| crystal | system | functional | result |
|---|---|---|---|
| isolated neutral K–Y diatomic system | energetically lowest electronic state obtained | scalar-relativistic r2SCAN | ε_HOMO(R = 0.6 Å) -3.20 eV; ε_HOMO(R = 0.7 Å) -3.42 eV; ε_HOMO(R = 0.8 Å) -3.65 eV; ε_HOMO(R = 0.9 Å) -3.83 eV; ε_HOMO(R = 1 Å) -3.71 eV; ε_HOMO(R = 1.1 Å) -3.66 eV |
| isolated neutral Si–Ge diatomic system | energetically lowest electronic state obtained | scalar-relativistic r2SCAN | ε_HOMO(R = 0.5 Å) -4.39 eV; ε_HOMO(R = 0.6 Å) -7.43 eV; ε_HOMO(R = 0.7 Å) -7.45 eV; ε_HOMO(R = 0.8 Å) -7.60 eV; ε_HOMO(R = 0.9 Å) -7.71 eV; ε_HOMO(R = 1 Å) -7.79 eV |
| isolated neutral Mg–P diatomic system | energetically lowest electronic state obtained | scalar-relativistic r2SCAN | ε_HOMO(R = 0.125 Å) -1.91 eV; ε_HOMO(R = 0.15 Å) -1.81 eV; ε_HOMO(R = 0.2 Å) -4.42 eV; ε_HOMO(R = 0.25 Å) -4.91 eV; ε_HOMO(R = 0.3 Å) -5.31 eV; ε_HOMO(R = 0.35 Å) -5.23 eV |
| isolated neutral Rh–Au diatomic system | energetically lowest electronic state obtained | scalar-relativistic r2SCAN | ε_HOMO(R = 1.5 Å) -3.85 eV; ε_HOMO(R = 1.6 Å) -3.99 eV; ε_HOMO(R = 1.8 Å) -4.19 eV; ε_HOMO(R = 2 Å) -4.57 eV; ε_HOMO(R = 2.2 Å) -4.87 eV; ε_HOMO(R = 2.4 Å) -5.12 eV |